DFT results

DFT-r2SCAN gives Cs4CuKO2Se in P4/mmm, No. 123 (remark: without LO-TO splitting) an ω_max(Γ) of 618 cm^-1.
PET-MAD-S 1.6 (machine-learned potential) predicts that Sb2SnSrZn in Cmc21, No. 36 (using the BaSnZnSb2 cell parameters) (remark: without LO-TO splitting) has an ω_max(Γ) of 146 cm^-1.